DFT results

Within one-shot HSE06 on r²SCAN+rVV10 orbitals and geometries, a free-standing (010) slab of polar orthorhombic (Pca21) HfO₂ with 6 cation layers (polar c axis, coverage of 4 H₂O per 26 Å² on each face) (remark: not checked against measurements; some molecules are loosely bound and turn easily; sensitive to the arrangement of H) is found to have an IP − IP_bare (each from the bulk valence band edge and averaged over both faces) of -0.01 eV.
Within one-shot HSE06 on r²SCAN+rVV10 orbitals and geometries, an m-ZrO₂ (001) slab in vacuum (P21/c, 6 cation layers) (after adsorption of 1 HF per 27 Å² on each of the two surfaces) (remark: not checked against measurements; sensitive to the arrangement of H) is found to have an IP − IP_bare (each from the bulk valence band edge and averaged over both faces) of 0.18 eV.